Simulation summary

Calculations on a single Sn adatom on α-cristobalite SiO2(101) with 2.4 OSiMe3 and 2.4 OH per nm² (unreacted with the surface) with r2SCAN+rVV10 (remark: this method missed its lab check; an atom lies within the surface) yield a binding energy against the free atom (positive if bound) of 0.69 eV.
Calculations on the reaction Rh(MeCp)(chd)* → Rh(chd)* + (MeCp)* on Rh(211) precovered with 7.9 O per nm² (1.78 nm² cell, chd: 1,3-cyclohexadiene) with harmonic transition-state theory on r2SCAN+rVV10//rev-vdW-DF2 (remark: the same calculation in rev-vdW-DF2 missed its lab check on clean surfaces' barriers; the layer rearranges into a higher form than its reference, and a lower one may exist; the slab's lower magnetic state isn't used; may be too fast, as any rise to the separated fragments isn't counted) yield a log10 of the reaction probability per collision from the gas (300 °C, if the layer doesn't block it) of 0.0.
Calculations on a surface O atom (bonded to H and Hf, and to Zr of the adsorbate; 0.1 Å below the adsorbate-free surface's top heavy atom; one of 2 alike) beside the adsorbed product of the step O-H* + ZrCp(NMe2)3 → O-Zr(C5H5)(NMe2)2* + HNMe2 on hydroxylated monoclinic HfO2(-111), with 2.3 terminal OH, 2.3 bridging OH and 2.3 H2O per nm² (coverage 0.76 per nm²) with r2SCAN on r2SCAN+rVV10 geometries (remark: the product may have lower forms) yield a Bader charge of O (ground state) of -1.34 e, a Bader charge of O (with the core hole, counting its charge) of -0.87 e and a range of the initial-state O 1s shifts over the like atoms (highest less lowest) of 0.30 eV.
With HSE06 hybrid DFT, we obtain for Nb incorporated on the Zn sublattice in MgZnSe₂ in P4̄m2, #115 (an ordered alloy, with the pure elements as reservoirs) (remark: a hybrid suits this metal reservoir poorly; not checked against measurements) a formation energy with Fermi level in mid gap of 1.46 eV, a most stable charge with Fermi level in mid gap of 1 e, a formation energy with Fermi level at valence band top (charge +3) of -0.86 eV, a formation energy with Fermi level at valence band top (charge +2) of -0.74 eV, a formation energy with Fermi level at valence band top (charge +1) of -0.01 eV and a formation energy with Fermi level at valence band top (charge 0) of 2.44 eV.
With HSE06 hybrid DFT, we obtain for Pt on Cd's site in wurtzite CdS in P63mc (remark: spin-orbit coupling matters here, and is left out; less sure for a partly filled d or f shell) a transition level above valence band (+1/0) of 0.79 eV, a transition level below conduction band (+1/0) of 1.43 eV, a transition level above valence band (0/-1) of 1.76 eV and a transition level below conduction band (0/-1) of 0.47 eV.
Calculations on the etch step (*N)3Si(NH2) + HF(g) + NH3(g) → (*N)3SiF + NH3(g) + NH3(g) (HF replacing NH2, with NH3 as the proton's relay) on amorphous Si3N4 with 4.3 NH2 and 4.3 NH per nm² (at the Si that starts bonded to N at 1.73, N at 1.73, N at 1.79 and N at 1.79 Å, whose 1.73 Å bond breaks, 1.16 nm² cell) with rev-vdW-DF2//r2SCAN+rVV10 (remark: not checked against measurements; its edge-sharing tetrahedra may be unusually reactive; one patch of a glass that a learned potential made; one site of one small amorphous model; the surface is metastable, as it has a lower form) yield a reaction energy (from the separated reactants to the separated products) of -1.00 eV, a reaction energy (from the separated reactants to the adsorbed products, before desorption) of -1.61 eV and a desorption energy of both gaseous products of 0.61 eV.
With RPBE//rev-vdW-DF2, we obtain for SiH3Cl adsorbed on Si-terminated tetragonal MoSi2(112) precovered with 3.6 (Cp) per nm² (1.65 nm² cell) (remark: the same calculation in rev-vdW-DF2 missed its lab check on clean surfaces; the search may have missed a lower arrangement of the layer) an adsorption energy (negative if bound) of 0.23 eV.
With r2SCAN meta-GGA, we obtain for interstitial C at the coincidence interface of B20 CoSi(001) with TiN(001) (one solute atom per 0.77 nm², matched at 4:9 surface cells, rotated by 0°, TiN strained by -2.4% and -2.4%) (remark: not checked against measurements; an idealized interface, with no sites tried inside the TiN; r2SCAN probably overstates its magnetism; the host has moments that may be an artifact; the interface was relaxed in a higher electronic state) a free-surface segregation energy from an interstitial site in bulk CoSi (negative if bound) (solute on the CoSi fracture surface) of -2.69 eV.
Calculations on Bi on Si's site in Si2N2O in Cmc21 (in its lowest form at each charge) with DD-r2SCAN (remark: not checked against measurements) yield a lowest principal value of the elastic dipole (positive if it expands the crystal) (charge +1, Fermi level at the valence band top) of 5.9 eV, a middle principal value of the elastic dipole (positive if it expands the crystal) (charge +1, Fermi level at the valence band top) of 8.0 eV and a highest principal value of the elastic dipole (positive if it expands the crystal) (charge +1, Fermi level at the valence band top) of 11.2 eV.
Calculations on Mn on In's site in wurtzite InN in P63mc with r2SCAN meta-GGA yield a unpaired electrons (charge +2) of 2 and a local moment on the Mn atom (charge +2, in its PAW sphere) of 1.97 μB.
With r2SCAN+rVV10, we obtain for zinc blende Zn0.67Mg0.33O with Li on 8.33% of the cation sites and compensating vacancies on 4.17% of the O sites (stress-free, one quasi-random Zn28Mg16Li4O46 cell) an effective coordination number of O of 4.0 and a mean bond length of O of 1.955 Å.
Calculations on a lone Al adatom at a square-microfaceted A step on Os(0001) with transition-state theory on PBEsol with r2SCAN+rVV10's prefactor (remark: the same calculation in r2SCAN+rVV10 missed its lab check on barriers) yield a rate per path of hopping on the terrace (25 °C) of 2.4e+09 s⁻¹, a rate per path of hopping on the terrace (100 °C) of 1.1e+10 s⁻¹, a rate per path of hopping on the terrace (250 °C) of 5.8e+10 s⁻¹ and a rate per path of hopping on the terrace (400 °C) of 1.5e+11 s⁻¹.
With ωB97M-V/SMD//B3LYP-D4 with no outer waters, we obtain for [Zn(CH₂N₅)₂(OH)(H₂O)]⁻ dissolved in water (distorted tetrahedral, singlet, ligand bound by 2 ring N; ligand, in any protonation state: 5-aminotetrazolate) a lowest Wiberg bond order from Zn to the ligand's ring N of 0.18, a highest Wiberg bond order from Zn to the ligand's ring N of 0.20, a Wiberg bond order from Zn to hydroxide of 0.25 and a Wiberg bond order from Zn to water of 0.09.
With rev-vdW-DF2, we obtain for an ordered monolayer of the silanetriol C12H12O3Si (O-H* + R-Si(OH)3 → O-Si(OH)2R* + H2O, R = biphenyl-4-yl) on hexagonal 4H-SiC(0001) with one OH per top-layer Si (4.07 molecules per nm², 2 per cell) (remark: this kind of calculation missed its lab check; on the hexagonally stacked one of this polytype's two terraces; such changes were mostly too negative; the silanes aren't cross-linked; the uncoated slab has two close forms, which differ in work function) a change in work function on coating (the step in the vacuum level, with no band bending) of -0.89 eV.
Calculations on transition state 2 for oxidative attack of aqueous H₂SO₅ on the Si-Si bond of the Si model cluster SiH₂F-SiH₃ (3 further explicit waters, etchant at 1 mol/L, its parts already together, multistep oxidation; at this point: Si-O forms, Si-Si breaks, O-O breaks and 2 H transfers) with ωB97M-V/SMD//B3LYP-D4 yield a Si-Si Wiberg bond order (bond to the leaving group) of 0.76, an intrinsic atomic orbital charge on the central Si of 1.01 e and an intrinsic atomic orbital charge on the leaving Si of 0.34 e.
With HSE06 on r2SCAN+rVV10 geometries, we obtain for (Si, Ti):HfO₂, antipolar orthorhombic Pbca, Si/(all cations) = 3.12%, Ti/(all cations) = 3.12% (stress-free, one quasi-random Hf30SiTiO64 cell) (remark: not checked against measurements) a highest filled level relative to the polar Pca21 phase's (aligned at the anions) of 0.07 eV and a lowest empty level relative to the polar Pca21 phase's (aligned at the anions) of 0.05 eV.
Calculations on the aqueous cleavage of the Si-C bond of Si(OH)2F-CH2SiH3 (a cluster model of SiC or SiCO) by F⁻ with NH4⁺ (3 further explicit waters, etchant at 1 mol/L, its parts already together, associative path) with LC-ωPBE-D3(BJ)/SMD//B3LYP-D4 (remark: this method missed its lab check; the change with temperature is unreliable) yield a log10 of the Eyring rate per bond in s⁻¹ (80 °C, 1 mol/L of preassociated etchant) of -13.3.
Calculations on Ru substituting for Al at the coincidence interface of Al3Sc(111) with two sheets of graphene (one solute atom per 0.87 nm², matched at 3:16 surface cells, rotated by 30°, graphene strained by 1.8% and 1.8%) with RPBE+D4 (remark: not checked against measurements; an idealized interface, with no sites tried inside the graphene; a lower, rearranged form isn't counted) yield a segregation energy from a substitutional site in bulk Al3Sc (negative if bound) (most stable site) of 0.43 eV.
Calculations on the second transition state in the aqueous cleavage of the Si-O bond of Si(OH)-O at a corner of the cage Si4O6, whose other corners bear H (a cluster model of SiO2) by H3PO4 (3 further explicit waters, etchant at 1 mol/L, associative path; at this point: Si-O breaks and H transfer) with ωB97M-V/SMD//B3LYP-D4 yield a Si-O Wiberg bond order (bond to the leaving group) of 0.29, an intrinsic atomic orbital charge on the central Si of 1.90 e and an intrinsic atomic orbital charge on the leaving O of -1.00 e.
Calculations on Mo(PF₃)₆* → Mo(PF₃)₅* + PF₃* on Mo(110) precovered with 3.4 I atoms/nm² (1.75 nm² cell) with optB88-vdW//rev-vdW-DF2 (remark: the same calculation in rev-vdW-DF2 missed its lab check on clean surfaces' barriers; the barrier may be too high, as the path starts above the reactants' lowest state; only an estimate, as no saddle converged; it binds differently on the clean surface; the clean surface's cell may differ in width; the clean surface's value is doubtful) yield an energy of the transition state less that on the clean surface, both relative to the gas of 0.46 eV.
Calculations on the formation of AlI₂* and I* from AlI₃* on the Al/Ni-terminated NiAl(110) slab with Cl preadsorbed at an areal density of 7.5 nm⁻² (0.94 nm² cell) with harmonic transition-state theory on RPBE//rev-vdW-DF2 (remark: the saddle has no imaginary mode on a rigid slab; any barrier to entering the layer is left out; may be too fast, as any rise to the separated fragments isn't counted) yield a log10 of the reaction probability per collision from the gas (300 °C, if the layer doesn't block it) of -10.8.
With r2SCAN+rVV10, we obtain for antipolar orthorhombic (Pbca) ZrO2 with N on 3.12% of the anion sites and compensating vacancies on 1.56% of the O sites (clamped to the polar phase's (111) plane at -2% biaxial strain, in its own lowest orientation, Zr32O61N2 cell) (remark: not checked against measurements) an energy relative to the polar Pca21 film of -13.1 meV per formula unit.
Calculations on Ir incorporated on the Ga sublattice in β-gallium oxide (octahedral Ga site, neutral, 1e20 defects/cm³) with HSE06 (partly with r2SCAN force constants) + T-matrix and Boltzmann transport (remark: the same calculation in r2SCAN missed its lab check) yield a mean phonon-defect scattering rate from the mass change alone (1.5 THz) of 2.0 ns⁻¹, a mean phonon-defect scattering rate from the mass change alone (2 THz) of 12 ns⁻¹, a mean phonon-defect scattering rate from the mass change alone (3 THz) of 96 ns⁻¹, a mean phonon-defect scattering rate from the mass change alone (4 THz) of 55 ns⁻¹ and a mean phonon-defect scattering rate from the mass change alone (6 THz) of 28 ns⁻¹.
With ωB97M-V/SMD//B3LYP-D4, we obtain for the first intermediate in H₂SO₄-induced Ti–O bond rupture in water for a Ti(OH)₃–OTi(OH)₃ cluster representing TiO₂ (3 further explicit waters, etchant at 1 mol/L, its parts already together, a path on which the metal first binds the new group; at this point: with the bond whole and a new group other than water on the metal) a Ti-O Wiberg bond order (bond to the leaving group) of 0.68, an intrinsic atomic orbital charge on the central Ti of 1.41 e and an intrinsic atomic orbital charge on the leaving O of -0.69 e.
With LDA on rescaled PBEsol geometries, we obtain for the solute Co on the (111) surface of Cu in Fm-3m (unreconstructed, with the B step (close-packed, with a triangular microfacet), on the vicinal (332) surface with terraces 11.7 Å wide, one Co per 7.6 Å of step, with Co in place of a top-layer Cu atom at the step's foot) a magnetic moment of Co of 0.6 μB.
With r2SCAN+rVV10, we obtain for an unsupported (111) nanosheet comprising 6 cationic layers of m-HfO₂ (P21/c) (bare, doped with 1 Al for Hf and 1 interstitial H per 49 Å² cell, dopants in the second cation layer) (remark: not checked against measurements) a mean change on doping in the bond vectors of cation layer 1 (counted from the face near the dopants) of 0.11 Å, a mean change on doping in the bond vectors of cation layer 2 (counted from the face near the dopants) of 0.55 Å, a mean change on doping in the bond vectors of cation layer 3 (counted from the face near the dopants) of 0.14 Å, a mean change on doping in the bond vectors of cation layer 4 (counted from the face near the dopants) of 0.06 Å, a mean change on doping in the bond vectors of cation layer 5 (counted from the face near the dopants) of 0.03 Å and a mean change on doping in the bond vectors of cation layer 6 (counted from the face near the dopants) of 0.02 Å.
With DD-r2SCAN, we obtain for the Nb–N complex (Nb_{Sn}–N_{O}) in rutile tin dioxide in P4₂/mnm, #136 (in its lowest form at each charge) (remark: the pair may not be bound; its two charges lie on unlike sites or axes; not checked against measurements) a transition level above valence band (+1/0) of 2.04 eV, a pressure coefficient of the transition level's height above the valence band (+1/0) of -5 meV/GPa and a pressure coefficient of the transition level's depth below the conduction band (+1/0) of 59 meV/GPa.
Calculations on the band of the antisymmetric deformation of SiH3 bonded to C (mixed with the umbrella of SiH3 bonded to C; 2 modes per cell) at the reacting site after the step SiH4(g) → SiH3* + H* (at the two atoms of one dimer (bare Si and bare C)) on clean Si(001)-2×1 (2.4 nm² cell) with DFT (PBEsol) (remark: not checked against measurements; another conformer than in r2SCAN+rVV10; the product may have lower forms; rough, from few k-points) yield an infrared intensity (per cell, summed over both in-plane directions) of 130 km/mol.
With ωB97X-D3(BJ), we obtain for the gas-phase insertion Si(CH3)3(N(CH3)2) + GeH2 → CH3GeH2Si(CH3)2N(CH3)CH3 a Si-C distance (broken bond, in the product) of 3.57 Å, a Si-C Mayer bond order (broken bond, in the product) of 0.00, a Si-Ge distance (new bond in the product) of 2.38 Å, a Si-Ge Mayer bond order (new bond in the product) of 0.93, a Ge-C distance (new bond in the product) of 1.96 Å and a Ge-C Mayer bond order (new bond in the product) of 1.06.
With HSE06 hybrid DFT, we obtain for Al on B's site next to Si on B's site in h-BN in P63/mmc (at the measured lattice, charge 0, spin 1/2, about C1 symmetry, nucleus: N with 2 B at 1.42 to 1.44 Å and 1 Si at 1.70 Å, 1.7 Å from the atom with the most spin) a principal ¹⁴N hyperfine value (smallest in size) of 17.8 MHz, a principal ¹⁴N hyperfine value (middle in size) of 18.1 MHz, a principal ¹⁴N hyperfine value (largest in size) of 26.2 MHz and a core-polarization part of the isotropic ¹⁴N hyperfine coupling of -2.19 MHz.
With ωB97X-D3(BJ), we obtain for gaseous SePhCl (name: chloro(phenyl)selenium) a zero-point energy of 2.536 eV.
Calculations on W incorporated on the In sublattice in IGZO in P2/m, #10 (Ga and Zn ordered in rows, charge +1, spin 1, on the In site with 6 O at a mean 2.19 Å, about C2h symmetry, nucleus: Ga with 5 O at 1.86 to 2.16 Å, 3.61 Å from the atom with the most spin, mean of 2 alike) with DD-PBE0 on HSE06 geometries (remark: sensitive to the k-mesh) yield a quadrupole coupling eQVzz/h of ⁶⁹Ga of 16.6 MHz and a net spin on the atom (in its Voronoi cell) of 0.002 electrons.